{"formula": "Hf3Pt2NiAl3", "sg": "P-62m", "xc": "r2SCAN meta-GGA", "bulk modulus [GPa]": 170}
{"formula": "trigonal AlFe2", "sg": "P-3m1", "xc": "MEAM (force field)", "bulk modulus [GPa]": 135}
{"formula": "monoclinic Co3FePt", "sg": "P21/m", "xc": "PET-OMat-S (machine-learned potential)", "bulk modulus [GPa]": 177}
{"formula": "trigonal Co7Ge3Si", "sg": "P3m1", "xc": "PET-OMat-S (machine-learned potential)", "bulk modulus [GPa]": 167}
{"formula": "rhombohedral AsAuCs5P", "sg": "R3m", "xc": "r2SCAN meta-GGA", "bulk modulus [GPa]": 18}
{"formula": "K2Li4LuScSb4", "sg": "C2/m", "xc": "GGA-PBEsol", "bulk modulus [GPa]": 29}
{"formula": "In4AlP4Sb", "sg": "Cm", "xc": "GGA-PBEsol", "remark": "doubtful: it relaxed to a cell whose proportions differ from the given one's by over 8%", "bulk modulus [GPa]": 62}
{"formula": "triclinic C8Hf2Nb2TaTi3", "sg": "P1", "xc": "MACE-MPA-0 (machine-learned potential)", "bulk modulus [GPa]": 287}
{"formula": "Tl2AlGaSe4", "sg": "I-42m", "xc": "GGA-PBEsol", "bulk modulus [GPa]": 34}
{"formula": "tetragonal Au2NbZr5", "sg": "P-4m2", "xc": "MACE-MPA-0 (machine-learned potential)", "bulk modulus [GPa]": 134}
{"formula": "cubic FeHfIrTi", "sg": "F-43m", "xc": "MACE-MPA-0 (machine-learned potential)", "bulk modulus [GPa]": 173}
{"formula": "orthorhombic Ir5La2Ni5", "sg": "Pmmm", "xc": "GGA-PBEsol", "bulk modulus [GPa]": 208}
{"formula": "tetragonal Mo5Ta3", "sg": "I4/mmm", "xc": "SevenNet-0 (machine-learned potential)", "bulk modulus [GPa]": 226}
{"formula": "rhombohedral ScSe2Y", "sg": "R3m", "xc": "PET-OMat-S (machine-learned potential)", "bulk modulus [GPa]": 78}
{"formula": "tetragonal CuLi2TaTe4", "sg": "P-42m", "xc": "r2SCAN meta-GGA", "bulk modulus [GPa]": 12}
{"formula": "tetragonal AuCuIn4", "sg": "P4/mmm", "xc": "MACE-MPA-0 (machine-learned potential)", "bulk modulus [GPa]": 55}